Simulation summary

compound & case & method & remark & net Bader charge of the reacting O atom at the TS [e] & net Bader charge of the reacting H atom at the TS [e] & net Bader charge of the reacting Hf atom at the TS [e] & net Bader charge of the reacting Cl atom at the TS [e] \\
\hline
amorphous SiO2 with 4.1 OH per nm² & reaction O-H* + HfCl4 → O-HfCl3* + HCl at a full inhibitor layer of (dimethylamino)dimethyl(3,3,3-trifluoropropyl)silane (bound by SiMe2(C2H4CF3)(NMe2) + H* → SiC5H10F3* + C2H7N; 2.1 per nm²), 1.45 nm² cell & r²SCAN+rVV10 & one patch of a glass that a learned potential made; the slab has a lower form & -1.49 & 0.47 & 2.48 & -0.46 \\